- orthorhombic HfZr2TiN4 (space group Cccm): PET-MAD-S 1.6 (machine-learned potential) V/N 11 Å³/atom
- monoclinic Pb3Nb2O8 (space group C2): PBEsol (remark: doubtful) m_e* 1.17 m_e